Computed values

orthorhombic Ba2ZnGa2 (space group Immm) was studied in r²SCAN, where its E_f equals -0.41 eV per atom.
La2CuGe2 (space group C2/m) was studied in r²SCAN, where its E_f equals -0.79 eV per atom.
Na3AcBi2Se6 (space group C2/m) was studied in r²SCAN+rVV10, where its E_f equals -1.24 eV per atom.
Rh3Pd2Pt4 (space group C2/m) was studied in r²SCAN, where its E_f equals 0.00 eV per atom.
orthorhombic Mg5TiAu6 (space group Immm) was studied in r²SCAN, where its E_f equals -0.57 eV per atom.
monoclinic LaY2ScSe4 (space group P2/m) was studied in r²SCAN, where its E_f equals -1.98 eV per atom.
Within r²SCAN, tetragonal La2Pt4GaAs3 (space group P-4m2) is found to have an E_f of -1.04 eV per atom.
Within r²SCAN, BaAgAuF6 (space group C2) is found to have an E_f of -2.18 eV per atom.